{"compound": "TiSiO4", "space_group": "P2", "system": "-1.5% uniaxial strain along [001]", "method": "SevenNet-l3i5 (machine-learned potential)", "remark": "without LO-TO splitting", "highest zone-center phonon [cm-1]": 1102}